Computed values

1. Ag2AlInTe4 (I-4), under biaxial strain of +0.8% in the (001) plane: GGA-PBE E(ε) − E(0) 0.453 meV per atom, average in-plane stress (σxx + σyy)/2 (tensile > 0) 0.321 GPa
2. chromium(II) fluoride (P21/c), under biaxial strain of +1.2% in the (100) plane: CHGNet 0.3.0+D3(BJ) (machine-learned potential) E(ε) − E(0) 0.567 meV per atom, average in-plane stress (σxx + σyy)/2 (tensile > 0) 0.532 GPa
3. Y2Sc2InN5 (I4mm), under biaxial strain of +1% in the (001) plane: GGA-PBE E(ε) − E(0) 2.575 meV per atom, average in-plane stress (σxx + σyy)/2 (tensile > 0) 3.050 GPa
4. Ba3Ti2ZrO9 (Cmmm), -1.6% biaxial strain in the (001) plane: rigid-ion Morse (force field) E(ε) − E(0) 6.888 meV per atom, average in-plane stress (σxx + σyy)/2 (tensile > 0) -5.289 GPa
5. HfZr2TiN4 (Pmm2), [100] axis strained uniaxially by +1.5%: PET-MAD-S 1.6 (machine-learned potential) E(ε) − E(0) 2.348 meV per atom, tension-positive uniaxial stress 4.379 GPa
6. Mg3H4O5 (P-3m1), uniaxial ε_[1-100] = +2%, ε⊥ = 0: SevenNet-l3i5+D3(BJ) (machine-learned potential) E(ε) − E(0) 1.812 meV per atom, tension-positive uniaxial stress 3.468 GPa
7. ZnCd5Te6 (P31m), +1% biaxial strain in the (0001) plane: PET-MAD-S 1.6 (machine-learned potential) E(ε) − E(0) 1.364 meV per atom, average in-plane stress (σxx + σyy)/2 (tensile > 0) 0.657 GPa
8. NaH (Fm-3m), -0.75% biaxial strain in the (001) plane: GGA-PBE E(ε) − E(0) 0.316 meV per atom, average in-plane stress (σxx + σyy)/2 (tensile > 0) -0.502 GPa
9. ZrSi2O6 (C222), under biaxial strain of +2.4% in the (001) plane: rigid-ion Morse (force field) E(ε) − E(0) 5.235 meV per atom, average in-plane stress (σxx + σyy)/2 (tensile > 0) 1.974 GPa
10. GeSi3C3Sn (C2), under biaxial strain of +4.5% in the (001) plane, other dimensions fixed: GGA-PBEsol E(ε) − E(0) 54.11 meV per atom, average in-plane stress (σxx + σyy)/2 (tensile > 0) 12.83 GPa
11. niobium diselenide, two-dimensional (2D) nanosheet, +1.2% in-plane uniaxial strain perpendicular to the shortest lattice vector: PET-MAD-S 1.6 (machine-learned potential) E(ε) − E(0) 0.885 meV per atom, uniaxial membrane stress (negative in compression) 0.644 N/m
12. InGaS3 (R3c), +3% shear strain between [11-20] and [1-100]: GGA-PBE E(ε) − E(0) 1.284 meV per atom, stress in shear 0.650 GPa
13. PbCd2F6 (I4/mmm), under biaxial strain of +3% in the (001) plane: PET-MAD-S 1.6 (machine-learned potential) E(ε) − E(0) 12.62 meV per atom, average in-plane stress (σxx + σyy)/2 (tensile > 0) 4.564 GPa
14. Ba2ZrPbO6 (P4/mmm), [001] axis strained uniaxially by -1%: r2SCAN meta-GGA E(ε) − E(0) 1.166 meV per atom, tension-positive uniaxial stress -2.486 GPa
15. MoRu3 (P63/mmc), under biaxial strain of +3% in the (0001) plane, other dimensions fixed: SevenNet-l3i5 (machine-learned potential) E(ε) − E(0) 46.31 meV per atom, average in-plane stress (σxx + σyy)/2 (tensile > 0) 15.65 GPa
16. In2GaSb2Bi (Imm2), [001] axis strained uniaxially by -4.5%: PET-OMat-S (machine-learned potential) E(ε) − E(0) 7.134 meV per atom, tension-positive uniaxial stress -1.388 GPa